DFT results

| formula | case | method | remark | emission width at 0 K (hole capture at charge 0) [eV] |
|---|---|---|---|---|
| monoclinic hafnium oxide | oxygen vacancy, on the O site with 4 Hf neighbours at a mean 2.20 Å, net spin 1 μB at charge +1 and 0 μB at charge 0, in a metastable form at charge +1 | DD-r2SCAN | the host also self-traps holes; such values missed their lab check | 0.49 |